DFT results

crystal & space group & case & method & remark & result \\
\hline
ZrCrN$_{2}$ & P$\bar{6}$m2, #187 & on the lattice of ZrWN2 & MS2 & - & density of states within about 0.2 eV of the Fermi level 0.373 states/eV per atom; mean Fermi velocity 4.866 10⁵ m/s; spin polarisation near the Fermi level 13.78 %; largest spin moment on one atom 2.931 μB \\
MoO2Se & P4/mmm & at 5 GPa & PBE & doubtful & density of states within about 0.2 eV of the Fermi level 0.168 states/eV per atom; mean Fermi velocity 4.772 10⁵ m/s \\
Al$_{3}$Sn & Pm$\bar{3}$n, #223 & - & PBEsol & doubtful & density of states within about 0.2 eV of the Fermi level 0.590 states/eV per atom \\
Ru4N & Pm-3m & - & PBEsol & - & density of states within about 0.2 eV of the Fermi level 1.079 states/eV per atom \\